Calculated properties

According to r2SCAN+rVV10, Br9CeCs3Cu2 (space group P-3m1) has an occupied Cu 3d band center relative to the Fermi level of -1.65 eV, a bromine 4p occupation number per atom of 5.5 and an occupied Br 4p band center relative to the Fermi level of -2.84 eV.
At the DFT (r2SCAN) level, K2HgCl4·H2O (space group Pbam) shows a zz component of the O electric-field-gradient tensor in its principal axis system of -13.9 ×10²¹ V/m², an EFG asymmetry parameter η at the O site of 0.88, a magnitude of the O quadrupole coupling constant of 8.59 MHz, a highest-frequency O NQR line of 2.32 MHz, a zz component of the H electric-field-gradient tensor in its principal axis system of 3.76 ×10²¹ V/m² and an EFG asymmetry parameter η at the H site of 0.11.
At the DFT (r2SCAN) level, Ir2PdV (space group Amm2) shows a computed band gap with SOC of 0.00 eV.
At the DFT (r2SCAN) level, Ba2CuF14Sb2Zn (space group C2/c) shows a calculated density of 4.97 g/cc.
At the DFT (r2SCAN) level, MgPdPt14 (space group P4/mmm) shows a volume per atom of 15.2 Å³ per atom.
According to hybrid DFT (HSE06), AgCs2O7P2 (space group Cc) has a computed band-gap energy of 2.14 eV.
According to r2SCAN+rVV10, WMoSeS3 (space group P-6m2) has an energy separation ΔE to the next valence band of 0.00 eV.
At the DFT (r2SCAN) level, Cu3Au-type Ag3Au shows a volume-specific absorption cross-section σ_abs/V of a small sphere in H₂O (400–700 nm) of 45 μm²/μm³ and a volume-specific absorption cross-section σ_abs/V of a small sphere in H₂O (700–1350 nm) of 0.59 μm²/μm³.
According to hybrid DFT (HSE06), BeCs2H4 (space group Pnma) has a computed smallest direct gap of 5.39 eV and a computed band gap with SOC of 5.37 eV.
At the DFT (r2SCAN) level, BiO4Pb2Rb (space group C2) shows a mean Rb Bader volume of 26.0 Å³, a mean Pb Bader volume of 27.5 Å³, a mean Bi Bader volume of 24.4 Å³ and a mean O Bader volume of 15.6 Å³.
According to DFT (r2SCAN), Ba3MgSn2 (space group Ibam) has a conduction-band effective mass of 0.36 m_e.
At the DFT (r2SCAN) level, Zr2WIn (space group P4/mmm) shows an imaginary part of the interband dielectric function at 0.5 eV of 19, an imaginary part of the interband dielectric function at 0.75 eV of 35, an imaginary part of the interband dielectric function at 1 eV of 22, an imaginary part of the interband dielectric function at 1.25 eV of 20, an imaginary part of the interband dielectric function at 1.5 eV of 20 and an imaginary part of the interband dielectric function at 2 eV of 22.